DFT results

compound & case & functional & remark & result \\
\hline
dehydrated surface of amorphous SiO$_2$ bearing strained, exposed Si centers and 1.4 free OH groups per square nanometer & Si3H8 adsorbed, 10 Pa gas pressure, 1.45 nm² cell & transition-state theory on r2SCAN+rVV10 & not checked against measurements; one patch of a glass that a learned potential made; the slab has a lower form & log10 θ$_{mol}$,eq (fractional, non-reactive) at 250 °C -8.4 \\
clean W(110) surface & W(CO)6 adsorbed, 10 Pa gas pressure, 1.13 nm² cell & transition-state theory on rev-vdW-DF2//r2SCAN+rVV10 & this method missed its lab check on desorption; the adsorbed molecule has a nearly broken bond & log10 θ$_{mol}$,eq (fractional, non-reactive) at 250 °C 0.0 \\
clean Ru(0001) surface & MoO2Cl2 adsorbed on a full inhibitor layer of bis(dimethylamino)dimethylsilane (bound by SiMe2(NMe2)2 → SiC6H17N2* + ½ H2; 1.9 per nm²), 10 Pa gas pressure, 1.57 nm² cell & transition-state theory on r2SCAN+rVV10 & not checked against measurements; it binds more strongly between the inhibitors; the adsorbed precursor is ionized, so this holds only at about one per cell; with estimated vibrations & log10 θ$_{mol}$,eq (fractional, non-reactive) at 400 °C -5.0 \\
clean Cu(111) surface & bis(hexafluoroacetylacetonato)copper adsorbed, 10 Pa gas pressure, 1.48 nm² cell & transition-state theory on rev-vdW-DF2//r2SCAN+rVV10 & this method missed its lab check on desorption; a lower, reacted state exists; the adsorbed molecule has a nearly broken bond & log10 θ$_{mol}$,eq (fractional, non-reactive) at 250 °C -0.3 \\
clean Mo(110) surface & MoOF4 adsorbed on a full inhibitor layer of acetylacetone (enol) (bound by Hacac → C5H7O2* + ½ H2; 3.3 per nm²), less one molecule per cell,, 10 Pa gas pressure, 1.54 nm² cell & transition-state theory on rev-vdW-DF2//r2SCAN+rVV10 & not checked against measurements; its electronic state is in doubt; with estimated vibrations & log10 θ$_{mol}$,eq (fractional, non-reactive) at 400 °C 0.0 \\
silicon (100) surface, 2×1 dimer reconstruction, with one chlorine atom on each dimer atom & PH3 adsorbed, 10 Pa gas pressure, 1.18 nm² cell & transition-state theory on r2SCAN+rVV10 & not checked against measurements & log10 θ$_{mol}$,eq (fractional, non-reactive) at 250 °C -8.4 \\
hydroxylated monoclinic ZrO2(-111), with 4.5 bridging OH per nm² & MoCl5 adsorbed on a full inhibitor layer of butanethiol (bound by BuSH + OH* → C4H9S* + H2O; 3.0 per nm²), 1.33 nm² cell, gas at 10 Pa & transition-state theory on rev-vdW-DF2//r2SCAN+rVV10 & not checked against measurements; with estimated vibrations & log10 θ$_{mol}$,eq (fractional, non-reactive) at 400 °C 0.0 \\
bare TiN(100) surface & tetrakis(dimethylamido)molybdenum adsorbed on a full inhibitor layer of bis(dimethylamino)dimethylsilane (bound by SiMe2(NMe2)2 → SiC4H12N* + C2H6N*; 1.1 per nm²), less one molecule per cell,, 10 Pa gas pressure, 1.78 nm² cell & transition-state theory on rev-vdW-DF2//r2SCAN+rVV10 & not checked against measurements; with estimated vibrations & log10 θ$_{mol}$,eq (fractional, non-reactive) at 250 °C 0.0 \\
a-Si$_3$N$_4$ with 4.3 NH$_2$/nm² and 4.3 NH/nm² & aniline adsorbed, 10 Pa gas pressure, 1.16 nm² cell & transition-state theory on ωB97M-V//r2SCAN+rVV10 & not checked against measurements; one patch of a glass that a learned potential made; the reference surface relaxed to a lower form; the slab has a lower form & log10 θ$_{mol}$,eq (fractional, non-reactive) at 250 °C -5.1 \\
amorphous Al$_2$O$_3$ with 7.2 OH/nm² & Mo(CO)6 adsorbed on a full inhibitor layer of methanesulfonic acid (bound by MeSO3H + OH* → CH3SO3* + H2O; 3.6 per nm²), 10 Pa gas pressure, 1.11 nm² cell & transition-state theory on optB88-vdW//r2SCAN+rVV10 & not checked against measurements; one patch of a glass that a learned potential made; the slab has a lower form; with estimated vibrations & log10 θ$_{mol}$,eq (fractional, non-reactive) at 250 °C -7.1 \\
H/4H-SiC(0001) (one H on every first-layer Si) & bis(ethylcyclopentadienyl)ruthenium adsorbed, 10 Pa gas pressure, 0.98 nm² cell & transition-state theory on HSE06-D3(BJ)//r2SCAN+rVV10 & not checked against measurements; crowded by its periodic images; on the hexagonally stacked one of this polytype's two terraces & log10 θ$_{mol}$,eq (fractional, non-reactive) at 250 °C -5.7 \\